[r2SCAN meta-GGA] Zr10N11(0001) slab [P-3m1, trigonal]: workfunction = 6.45 eV
[r2SCAN meta-GGA] Ta10Ge6Si(10-12) slab [P-31m, trigonal]: workfunction = 4.00 eV
[r2SCAN meta-GGA] FeV3N4(10-18) slab [P63/mmc, hexagonal]: workfunction = 3.82 eV
[r2SCAN meta-GGA] Tc3Co(02-21) slab [R-3m, rhombohedral]: workfunction = 4.71 eV
[r2SCAN meta-GGA] Cs3Sc8Th3Se16(0001) slab [R-3m, rhombohedral]: workfunction = 1.50 eV
[r2SCAN+rVV10] BaThSbS(001) slab [P4/nmm, tetragonal]: workfunction = 1.85 eV
[r2SCAN meta-GGA] SrMgSi [P4/nmm], (001) surface: workfunction = 1.74 eV
[r2SCAN meta-GGA] tetragonal Fe2B(332) slab [I4/mcm, tetragonal]: workfunction = 4.62 eV; vs experiment: Fe2B (I4/mcm): work function 3.3 eV
[r2SCAN+rVV10] Sr2PtBON(001) slab [P4/nmm, tetragonal]: workfunction = 1.35 eV
[rev-vdW-DF2] 1T-NbTe2(0001) slab [P-3m1, trigonal]: workfunction = 4.85 eV
[r2SCAN meta-GGA] KPtGa6(111) slab [P4/mmm, tetragonal]: workfunction = 3.17 eV
[r2SCAN meta-GGA] Ir2SnTe(111) slab [Pmmn, orthorhombic]: workfunction = 4.56 eV
[r2SCAN+rVV10] Sb8Te(0001) slab [P-3m1, trigonal]: workfunction = 4.36 eV
[r2SCAN meta-GGA] LiHf3N4(0001) slab [R-3m, rhombohedral]: workfunction = 1.61 eV
[r2SCAN meta-GGA] MgRhSn2(201) slab [Pnma, orthorhombic]: workfunction = 3.92 eV
[r2SCAN meta-GGA] W2Be3Si(110) slab [P4332, cubic]: workfunction = 4.83 eV
[r2SCAN meta-GGA] CaNd2Os3Si9(310) slab [Fmm2, orthorhombic]: workfunction = 4.16 eV
[r2SCAN meta-GGA] SnGe2 [Imma], (013) surface: workfunction = 4.71 eV
[r2SCAN meta-GGA] LuCoGa(211) slab [Pnma, orthorhombic]: workfunction = 3.92 eV
[r2SCAN meta-GGA] NbNi6Al(111) slab [P4/mmm, tetragonal], spin-restricted: workfunction = 4.65 eV
[r2SCAN meta-GGA] Si3O3N2(110) slab [Ima2, orthorhombic]: workfunction = 6.68 eV
[r2SCAN meta-GGA] Nb6As2S7(0001) slab [P-62m, hexagonal]: workfunction = 5.86 eV
[r2SCAN meta-GGA] MgRh3Ge2(212) slab [Pnma, orthorhombic]: workfunction = 4.55 eV
[r2SCAN meta-GGA] Co2FeAl [Fm-3m], (331) surface: workfunction = 4.49 eV